Computed values

Crystal	Symmetry	System	Functional	Result
Cd2Zn2S3Se	P3m1	+1.5% biaxial strain in the (0001) plane	HSE06@PBE	calculated band-gap energy 1.77 eV
rhombohedral ScInZn$_3$O$_6$	R3m, No. 160	under uniaxial strain of +3% in the [11$\bar{2}$0] direction	r²SCAN	mean atomic volume 12.6 Å³ per atom